* ScZrRuCu [F4̄3m]: r2SCAN Bader volume averaged over Sc sites 10.6 Å^3, Bader volume averaged over Zr sites 14.4 Å^3, Bader volume averaged over Ru sites 25.3 Å^3, Bader volume averaged over Cu sites 17.8 Å^3
* CaMgTaN₃ [P2₁/m]: r2SCAN Bader volume averaged over Ca sites 11.0 Å^3, Bader volume averaged over Mg sites 5.1 Å^3, Bader volume averaged over Ta sites 10.1 Å^3, Bader volume averaged over N sites 15.0 Å^3
* Zr₈Pd₃Ag [P4/mmm]: r2SCAN Bader volume averaged over Zr sites 18.1 Å^3, Bader volume averaged over Pd sites 23.4 Å^3, Bader volume averaged over Ag sites 24.3 Å^3
* Hg₄MnTe₅ [I4̄]: r2SCAN+rVV10 Bader volume averaged over Hg sites 29.7 Å^3, Bader volume averaged over Mn sites 17.5 Å^3, Bader volume averaged over Te sites 40.5 Å^3
* YScIn [P6₃/mmc]: r2SCAN Bader volume averaged over Y sites 19.7 Å^3, Bader volume averaged over Sc sites 15.3 Å^3, Bader volume averaged over In sites 42.2 Å^3
* Mg₂Zr [Cmcm]: r2SCAN Bader volume averaged over Mg sites 16.2 Å^3, Bader volume averaged over Zr sites 35.3 Å^3
* Pt2GaSe3 [P-3m1]: r2SCAN+rVV10 Bader volume averaged over Pt sites 19.5 Å^3, Bader volume averaged over Ga sites 16.6 Å^3, Bader volume averaged over Se sites 21.3 Å^3
* Zr₂Rh₃Ga₉ [Cmcm]: r2SCAN Bader volume averaged over Zr sites 15.3 Å^3, Bader volume averaged over Rh sites 18.8 Å^3, Bader volume averaged over Ga sites 14.7 Å^3
* La₅AsS₄ [I4/mmm]: r2SCAN+rVV10 Bader volume averaged over La sites 22.7 Å^3, Bader volume averaged over As sites 32.7 Å^3, Bader volume averaged over S sites 28.7 Å^3
* NaMgPO₄ [Pnma]: r2SCAN Bader volume averaged over Na sites 7.9 Å^3, Bader volume averaged over Mg sites 5.0 Å^3, Bader volume averaged over P sites 2.8 Å^3, Bader volume averaged over O sites 15.5 Å^3
* C₁₃H₂₃BN₂ [P2₁]: r2SCAN+rVV10 Bader volume averaged over C sites 8.7 Å^3, Bader volume averaged over H sites 6.5 Å^3, Bader volume averaged over B sites 2.6 Å^3, Bader volume averaged over N sites 11.1 Å^3
* BaCdPF [P4/nmm]: r2SCAN Bader volume averaged over Ba sites 25.2 Å^3, Bader volume averaged over Cd sites 19.5 Å^3, Bader volume averaged over P sites 30.2 Å^3, Bader volume averaged over F sites 15.1 Å^3
* CsRb₂HTe [P4/mmm]: r2SCAN+rVV10 Bader volume averaged over Cs sites 38.3 Å^3, Bader volume averaged over Rb sites 30.3 Å^3, Bader volume averaged over H sites 14.8 Å^3, Bader volume averaged over Te sites 67.0 Å^3
* In8Ga6Sn [R-3]: r2SCAN Bader volume averaged over In sites 25.4 Å^3, Bader volume averaged over Ga sites 21.1 Å^3, Bader volume averaged over Sn sites 28.4 Å^3
* Nb₂FeIr₅ [Amm2]: r2SCAN Bader volume averaged over Nb sites 11.5 Å^3, Bader volume averaged over Fe sites 10.6 Å^3, Bader volume averaged over Ir sites 16.7 Å^3
* Y5PtGa2 [Pbam]: r2SCAN Bader volume averaged over Y sites 18.3 Å^3, Bader volume averaged over Pt sites 40.1 Å^3, Bader volume averaged over Ga sites 36.7 Å^3
* Pb(NH₃)₂Br₂ [C2/m]: r2SCAN+rVV10 Bader volume averaged over Pb sites 25.2 Å^3, Bader volume averaged over N sites 19.4 Å^3, Bader volume averaged over H sites 4.3 Å^3, Bader volume averaged over Br sites 43.2 Å^3
* CaPd₂Al₂ [I4/mmm]: r2SCAN Bader volume averaged over Ca sites 13.9 Å^3, Bader volume averaged over Pd sites 29.2 Å^3, Bader volume averaged over Al sites 11.1 Å^3
* Tl₂PbMgO₆ [R3]: r2SCAN Bader volume averaged over Tl sites 16.2 Å^3, Bader volume averaged over Pb sites 13.8 Å^3, Bader volume averaged over Mg sites 4.8 Å^3, Bader volume averaged over O sites 13.4 Å^3
* Ra2Yb(BO3)2 [C2/m]: r2SCAN Bader volume averaged over Ra sites 26.4 Å^3, Bader volume averaged over Yb sites 14.2 Å^3, Bader volume averaged over B sites 1.6 Å^3, Bader volume averaged over O sites 15.2 Å^3
* NiPS [P2₁/c]: r2SCAN Bader volume averaged over Ni sites 10.3 Å^3, Bader volume averaged over P sites 15.5 Å^3, Bader volume averaged over S sites 18.1 Å^3
* BaMgAg₂ [R3m]: r2SCAN Bader volume averaged over Ba sites 34.0 Å^3, Bader volume averaged over Mg sites 14.7 Å^3, Bader volume averaged over Ag sites 33.9 Å^3
* CrCo₄Ga₃ [P4/mmm]: r2SCAN Bader volume averaged over Cr sites 10.0 Å^3, Bader volume averaged over Co sites 12.1 Å^3, Bader volume averaged over Ga sites 11.5 Å^3
* Rb₂MgP₂Se₆ [P2₁/c]: r2SCAN+rVV10 Bader volume averaged over Rb sites 29.0 Å^3, Bader volume averaged over Mg sites 6.2 Å^3, Bader volume averaged over P sites 14.7 Å^3, Bader volume averaged over Se sites 36.8 Å^3
* LaMoB4 [Pbam]: r2SCAN Bader volume averaged over La sites 17.9 Å^3, Bader volume averaged over Mo sites 13.7 Å^3, Bader volume averaged over B sites 9.5 Å^3
* Ta4MoMn [P4/mmm]: r2SCAN Bader volume averaged over Ta sites 16.5 Å^3, Bader volume averaged over Mo sites 17.3 Å^3, Bader volume averaged over Mn sites 14.5 Å^3
* Pd₃Pt₄Cu₂ [C2/m]: r2SCAN Bader volume averaged over Pd sites 14.2 Å^3, Bader volume averaged over Pt sites 16.5 Å^3, Bader volume averaged over Cu sites 10.4 Å^3
* C₂₄H₃₀N₈O₆S₂ [P1̄]: r2SCAN+rVV10 Bader volume averaged over C sites 10.8 Å^3, Bader volume averaged over H sites 4.9 Å^3, Bader volume averaged over O sites 17.5 Å^3, Bader volume averaged over N sites 16.4 Å^3, Bader volume averaged over S sites 5.1 Å^3
* AlGeSe₃ [P3̄1m]: r2SCAN+rVV10 Bader volume averaged over Al sites 6.1 Å^3, Bader volume averaged over Ge sites 16.3 Å^3, Bader volume averaged over Se sites 31.7 Å^3
* Rb₃KCaCl₆ [R3̄c]: r2SCAN+rVV10 Bader volume averaged over Rb sites 27.8 Å^3, Bader volume averaged over K sites 20.9 Å^3, Bader volume averaged over Ca sites 12.7 Å^3, Bader volume averaged over Cl sites 35.4 Å^3
* FeP₄O₁₂ [Pnma]: r2SCAN+U Bader volume averaged over Fe sites 7.5 Å^3, Bader volume averaged over P sites 2.9 Å^3, Bader volume averaged over O sites 16.2 Å^3
* NiRuSi2 [P21]: r2SCAN Bader volume averaged over Ni sites 11.0 Å^3, Bader volume averaged over Ru sites 15.7 Å^3, Bader volume averaged over Si sites 10.6 Å^3